DFT results

Al₃FeSi₂ (No. 60), Sb_{Si}, on 1 of 8 sublattice sites | r2SCAN | substitution energy E_sub 0.8 eV
PtBa (No. 194), (112̄0) surface, slab thickness = 10.0 Å | SCAN+rVV10 | work function 2.4 eV
UBaTe₄ (No. 12) | HISS (remark: doubtful: the k-mesh, or the interpolation on it, may be too coarse) | largest local spin magnetic moment μ_spin 2.060 Bohr magnetons
HfTi4NbN6 (Pm), Zr substituting for Ti (site 4 of 4), 1 in 8 | HSE03 | DOS near E_F (about ±0.4 eV) 0.321 states/eV per atom
ordered Sr₀.₇Ca₀.₃ (No. 2), (100) surface, slab thickness = 11.1 Å | optB88-vdW | work function 2.6 eV
Ag₃Zr₄ (No. 139), (100) surface, slab thickness = 8.4 Å | r2SCAN | surface energy σ 1.8 J m-2
IrZr (No. 63) | LDA (remark: doubtful: it includes the strain energy of another functional's geometry) | ΔH_f -0.9 eV atom⁻¹
Ga₂PBi (No. 122), (110) surface, slab thickness = 8.3 Å | r2SCAN | ionization potential (IP) 4.8 eV